Crystal & Functional & Remark & Result \\
\hline
TaON(100) with a LuN(100) overlayer & r2SCAN+rVV10 with HSE06 band edges & - & valence band step from TaON to LuN 2.87 eV; conduction band step from TaON to LuN 0.855 eV \\
Hf$_{3}$Si on an amorphous HfO$_{2}$ substrate & r2SCAN & a learned potential made the glass; this method failed a lab check: effective work function on HfO₂ & metal gate effective work function 3.50 eV \\
Au(100) grown on IrAs$_{3}$(100) & r2SCAN+rVV10 & this method failed a lab check: work of separation & interface separation energy 1.78 J/m2 \\
Pa-3 RuSe2(100) on Fm-3m NaBr(100) & r2SCAN+rVV10 & - & interface separation energy 0.519 J/m2; smallest cross-interface atomic separation 2.90 Å; interfacial dipole energy 0.855 eV \\
Sb(0001) on Ga2O3(100) (β-gallia structure) & r2SCAN+rVV10 with HSE06 band edges & - & Schottky barrier height for electrons 0.707 eV \\
HgCdTe$_{2}$(001) [zincblende (100)] with a CaHI(001) overlayer & r2SCAN+rVV10 with HSE06 band edges & - & valence band step from HgCdTe$_{2}$ to CaHI -1.66 eV; conduction band step from HgCdTe$_{2}$ to CaHI 1.82 eV \\
SnSe(010) (Cmcm) grown on Bi$_{2}$Te$_{2}$S(0001) & r2SCAN+rVV10 & - & interface separation energy 0.317 J/m2; smallest cross-interface atomic separation 3.48 Å; interfacial dipole energy 0.0165 eV \\
P21/m HfSe3(001) on Cmc21 Al4CO4(110) & r2SCAN+rVV10 & - & interface separation energy 0.255 J/m2; smallest cross-interface atomic separation 2.79 Å; interfacial dipole energy -0.650 eV \\
BaSnO$_{3}$(100) grown on Ba$_{3}$In$_{2}$O$_{6}$(001) & r2SCAN+rVV10 & - & interface separation energy 3.01 J/m2; smallest cross-interface atomic separation 2.02 Å; interfacial dipole energy 1.12 eV \\
Al(110) on Nb$_{2}$Se$_{9}$(010), coincidence cell 3 & r2SCAN+rVV10 with HSE06 band edges & this method failed a lab check: a barrier's change between two metals on one substrate & Schottky barrier height for electrons 0.918 eV; Schottky barrier height for holes 0.570 eV \\
Pnma InSbS3(001) on C2/c Nb2O5(100) & r2SCAN+rVV10 with HSE06 band edges & - & valence band step from Nb$_{2}$O$_{5}$ to InSbS$_{3}$ 1.91 eV; conduction band step from Nb$_{2}$O$_{5}$ to InSbS$_{3}$ -0.0427 eV \\
LaBi(100) grown on CdZnTe$_{2}$(100) [zincblende (110)] & r2SCAN+rVV10 & - & smallest cross-interface atomic separation 3.00 Å; interfacial dipole energy -0.734 eV \\
TiN(100) grown on BaAl$_{2}$Te$_{4}$(100) & r2SCAN+rVV10 & - & smallest cross-interface atomic separation 3.14 Å; interfacial dipole energy -0.688 eV \\
KrF$_{2}$(112) with a cubic CdS(110) overlayer & r2SCAN+rVV10 with HSE06 band edges & - & valence band step from KrF$_{2}$ to CdS 2.65 eV; conduction band step from KrF$_{2}$ to CdS 0.119 eV \\
InP(100) with a LiBr(100) overlayer & r2SCAN+rVV10 with HSE06 band edges & - & valence band step from InP to LiBr -2.01 eV; conduction band step from InP to LiBr 2.74 eV \\
Au(001) on a Li$_{3}$PO$_{4}$(110) substrate & r2SCAN+rVV10 & this method failed a lab check: a work of adhesion's change between two substrates & work of interfacial separation per unit area 0.500 J/m2; work of adhesion W$_{ad}$ (at most 2γ_metal) 0.498 J/m2; contact angle θ 130 ° \\
In$_{x}$Ga$_{1-x}$As (x = 0.3125)/In$_{x}$Ga$_{1-x}$P (x = 0.5) heterojunction (substrate: In$_{0.3125}$Ga$_{0.6875}$As(001)) & HSE06+SOC & - & conduction band step from In$_{0.3125}$Ga$_{0.6875}$As to In$_{0.5}$Ga$_{0.5}$P 0.485 eV; valence band step from In$_{0.5}$Ga$_{0.5}$P to In$_{0.3125}$Ga$_{0.6875}$As 0.359 eV; calculated band gap E$_{g}$ of In$_{0.3125}$Ga$_{0.6875}$As 0.793 eV; calculated band gap E$_{g}$ of In$_{0.5}$Ga$_{0.5}$P 1.64 eV \\
Cr(110) on a CaO(110) substrate & r2SCAN+rVV10 with HSE06 band edges & - & Schottky barrier height for electrons 1.51 eV \\
Gd$_{3}$NbO$_{7}$(111) with a CaBr$_{2}$(110) overlayer & r2SCAN+rVV10 with HSE06 band edges & 4f levels left out & valence band step from Gd$_{3}$NbO$_{7}$ to CaBr$_{2}$ 0.881 eV; conduction band step from Gd$_{3}$NbO$_{7}$ to CaBr$_{2}$ 2.51 eV \\
Pd$_{3}$Sn(100) on Ca$_{4}$Sb$_{2}$O(001) & r2SCAN+rVV10 with HSE06 band edges & this method failed a lab check: a barrier's change between two metals on one substrate & Schottky barrier height for electrons 0.626 eV; Schottky barrier height for holes 0.739 eV \\
ZnO(0001)B with an Ar(111) overlayer, coincidence cell 3 & r2SCAN+rVV10 with HSE06 band edges & - & valence band step from ZnO to Ar -5.23 eV; conduction band step from ZnO to Ar 2.66 eV \\
BaNbO$_{3}$(110) on CuInSe$_{2}$(110) & r2SCAN+rVV10 with HSE06 band edges & this method failed a lab check: a barrier's change between two metals on one substrate & Schottky barrier height for electrons -0.667 eV; Schottky barrier height for holes 1.41 eV \\
Li$_{2}$Te(111) with a Ca$_{2}$Si(001) overlayer & r2SCAN+rVV10 with HSE06 band edges & - & valence band step from Li$_{2}$Te to Ca$_{2}$Si 1.76 eV; conduction band step from Li$_{2}$Te to Ca$_{2}$Si -0.488 eV \\
P-3m1 La2O3(0001) on P63/mmc MoSe2(0001) & r2SCAN+rVV10 & - & interface separation energy 0.354 J/m2; smallest cross-interface atomic separation 3.12 Å; interfacial dipole energy -0.0544 eV \\